LaScNi2Ga2 [P-3m1, #164] by r²SCAN → interband ε2 (0.5 eV) 82, interband ε2 (0.75 eV) 41, interband ε2 (1 eV) 32, interband ε2 (1.25 eV) 22, interband ε2 (1.5 eV) 23, interband ε2 (2 eV) 12
Zr2ZnGa3 [Fmmm, #69] by r²SCAN → interband ε2 (3 eV) 18, interband ε2 (5 eV) 14